Simulation summary

alpha-cristobalite SiO₂ (101) surface carrying 4.9 × 10¹⁴ single silanols/cm², band of the symmetric Si-N stretch of N bonded to two C and Si (mixed with the symmetric N-C stretch of CH3 bonded to N; one mode per cell) at the reacting site after the step O-SiMe3* + SiH(NMe2)3 → O-SiH(NMe2)2* + SiMe3(NMe2) (earlier: SiMe3(NMe2) binds at O-H and loses NMe2 as HNMe2), 1.6 nm² surface cell by PBEsol (remark: the product may have lower forms) => mean length of the stretching bonds 1.750 Å